PbSe2 in I4/mcm, face: (0 0 1), rich: Se by r²SCAN+rVV10 => surface energy of the lowest termination of (001) at the Se-rich limit 0.45 J/m²